Computed values

amorphous Ta2O5 with 4.7 OH per 100 Å² of surface, reaction [C2H5O]* + MoO2Cl2 → Cl* + [C2H5O]MoO2Cl at a full inhibitor layer of ethanol (bound by EtOH + OH* → C2H5O* + H2O; 4.7 per nm²), in-plane cell area 1.27 nm² by rev-vdW-DF2//r²SCAN+rVV10 (remark: not checked against measurements; one patch of a glass that a learned potential made; the slab has a lower form) => ΔEr for non-interacting reactants going to non-interacting products 0.10 eV
RuF5(a) + AlH3(a) → AlH3F(a) + RuF4(a) on a Ru(0001) surface by r²SCAN+rVV10//rev-vdW-DF2 (remark: this method puts whole depositions too far uphill) => reaction energy relative to isolated adsorbed species, without coadsorbate interactions -2.34 eV
methylated amorphous SiO2 (a model of SiOCH), with 2.8 Si-CH3 and 1.4 OH per nm², reaction MoOF4 → MoOF3* + F* (opening one of the surface's Si-O bonds), 1.45 nm² cell by ωB97M-V//r²SCAN+rVV10 (remark: not checked against measurements; one patch of a glass that a learned potential made; the slab may have a lower form) => reaction energy to the adsorbed products, relative to the separated reactants -0.10 eV
reaction Mo(CH2CHCH2)4* + O* → Mo(CH2CHCH2)3* + CH2CH(CH2)O* on the Mo(110) surface by optB88-vdW//rev-vdW-DF2 (remark: this method puts whole depositions too far uphill) => reaction energy relative to isolated adsorbed species, without coadsorbate interactions -2.18 eV